LAK on r2SCAN geometries run on amorphous InGaZnO4 (cooled at 3 K/ps), In atom (bonded to 5 O; 2.62 Å from the defect) at an O vacancy (charge +2; the missing O was bonded to 3 In and 1 Zn; nearest metals In at 2.2 Å, In at 2.3 Å, In at 2.6 Å, Zn at 2.7 Å and Ga at 3.1 Å) (remark: such values missed their lab check, which had only other elements; a learned potential made the glass) finished: QCC C_Q for In-115 = 156 MHz